First-principles data

| Crystal | Symmetry | System | Theory | Computed E_gap [eV] |
|---|---|---|---|---|
| BaCaS2 | P63/mmc | (11-20) surface, 10.4 Å film | r2SCAN+rVV10+SOC | 2.43 |